Calculations on Ca2CuO2Cl2 in I4/mmm with r2SCAN yield a first moment of the normalized calcium partial phonon density of states of 181 cm^-1, a first moment of the normalized copper partial phonon density of states of 229 cm^-1, a first moment of the normalized oxygen partial phonon density of states of 374 cm^-1 and a first moment of the normalized chlorine partial phonon density of states of 154 cm^-1.